Calculated properties

calcium lanthanum aluminum silicide (CaLaAl2Si2) in P-3m1, neutral Ca vacancy, 24-atom supercell, referenced to the pure elements / DFT-PBEsol / formation energy: 3.04 eV
Y5P4S, film with its surfaces parallel to the (100) planes, approx. thickness: 9 Å, orientation: {310} (parent cubic basis), substitution: La for outermost Y / HSE03 / density of states within about 0.2 eV of the Fermi level: 0.201 states/eV per atom
cubic La2O3 in Ia-3, Na substituting for La (site 1 of 2), 1 in 16 / DFT-HSE06 / calculated widest gap near the Fermi level: 4.333 eV / calculated gap between filled and empty levels: 0.000 eV / net spin moment of the cell: 2 μB / largest spin moment on one atom: 0.207 μB; vs expt.: La2O3 (C-form, Ia-3): optical gap 5.6 eV (film, onset of strong absorption, UV absorption edge)
titanium sulfide (TiS2) in P-3m1, substitutional Mg impurity at the Ti site, 1 of 9 replaced / r2SCAN+D3(BJ) / density of states within about 0.4 eV of the Fermi level: 0.276 states/eV per atom
manganese gold sulfide (Mn2AuS4) in Fd-3m, substitutional Cu impurity at the Au site, 1 of 4 replaced / DFT-PBEsol / lattice constant a: 9.734 Å / mean distance from the doped site to its 4 nearest neighbours: 2.246 Å / change in volume per atom: -1.809 %
cesium platinum oxide (Cs4PtO4) in I4/m, substitutional F impurity at the O site, 1 of 16 replaced / DFT-r2SCAN / substitution energy: -2.41 eV
CuAu-ordered InCuS2 in P-4m2, substitutional Li impurity at the Cu site, 1 of 8 replaced / r2SCAN+SOC / calculated widest gap near the Fermi level: 0.413 eV / calculated gap between filled and empty levels: 0.413 eV; vs expt.: undoped InCuS2 (I-42d): band gap 1.53 eV (bulk)
ordered AgAl0.25Ga0.75Te2 in Cm / DFT-r2SCAN / density of states within about 0.4 eV of the Fermi level: 0.093 states/eV per atom / energy of mixing from AgAlTe2 and AgGaTe2 in the Pmn21 structure: 0.063 meV/atom
intermetallic Ca6Pd5 in C2/m, substitutional Cu impurity at the Pd site (site 1 of 3), 1 of 15 replaced / SOGGA / density of states within about 0.4 eV of the Fermi level: 0.401 states/eV per atom
Zr2N2O in Immm, substitutional vanadium impurity at the Zr site, doped with 25% vanadium, biaxially strained by +3% in the ordered crystal's own (100) plane / DFT-r2SCAN (remark: doubtful) / calculated widest gap near the Fermi level: 0.825 eV
intermetallic TiCo2Al2 in I4/mmm, substitutional Sn impurity at the Al site, 1 of 10 replaced / DFT-PBEsol / density of states within about 0.4 eV of the Fermi level: 0.937 states/eV per atom / spin polarisation near the Fermi level: -29.65 % / net spin moment of the cell: 13.21 μB / largest spin moment on one atom: 1.349 μB
K2CN2 in C2/m / DFT-HSE06 / volume: 18.3 Å³ per atom
SrGeTeO6 in P312, (11-20) surface, 10.2 Å film / HSE12s / ionization energy: 8.24 eV
titanium molybdenum silicide (Ti2Mo3Si4) in P21/c / DFT-PBEsol / lowest optical phonon at the zone centre (negative if imaginary): 111.1 cm⁻¹
gadolinium tantalum oxide (GdTaO4) in P2/c, substitutional Nb impurity at the Ta site, 1 of 4 replaced / DFT-PBEsol / net spin moment of the cell: 28 μB / largest spin moment on one atom: 6.871 μB
ordered YSc1.5In0.5N3 in Pmm2, neutral Y vacancy (site 1 of 2), 24-atom supercell, referenced to the pure elements / r2SCAN-L (remark: doubtful: it includes the strain energy of another functional's geometry) / formation energy: 9.09 eV
ScInS2 in R-3m, (11-20) surface, 3.7 Å film / DFT-r2SCAN / ionization energy: 5.74 eV
In3Hg2Ag3Te4Se4 in P2 / PET-MAD-S 1.6 (machine-learned potential) / highest zone-centre vibration of the computed cell: 195.5 cm⁻¹ / energy of mixing from Ag3Hg2In3Te8 and Ag3Hg2In3Se8 in the P-4 structure: 9.386 meV/atom
CuY3GeS7 in P63, substitutional P impurity at the S site (site 3 of 3), 1 of 14 replaced / DFT-HSE06 / calculated widest gap near the Fermi level: 1.410 eV / calculated gap between filled and empty levels: 0.784 eV / net spin moment of the cell: 1 μB / largest spin moment on one atom: 0.295 μB; vs expt.: undoped CuY3GeS7 (hexagonal, P63): band gap 2.12 eV (approximate value)
(010) Ga3NP2 surface in Imm2, 5.5 Å thick film / HSEsol / electron affinity: 4.76 eV
Al5As3Se3 in Pm, neutral As self-interstitial, 33-atom simulation cell / DD-r2SCANH (remark: doubtful) / calculated widest gap near the Fermi level: 1.033 eV
(110) intermetallic RhCu4Al5 surface in P4/m, 9.3 Å thick film / vdW-DF-C09 / work function: 4.10 eV
Zn3Cd5SeTe7 in Pmm2 / DFT-HSE06 / median energy of the optical transitions: 5.179 eV
lanthanum osmium germanide (LaOsGe3) in I4mm, (100) surface plane, 13.2 Å thick film / DFT-r2SCAN / surface energy: 1.23 J/m²